Computed values

formula & symmetry & functional & width of the hyperbolic frequency range [eV] & absorptive part ε2 of the interband dielectric function averaged from 800 to 2500 nm \\
\hline
trigonal ZrHfCSb & P-3m1, no. 164 & r²SCAN & 0.00 & 29 \\
Sc2Mg3Zn3 & Pm & r²SCAN & 0.00 & 37 \\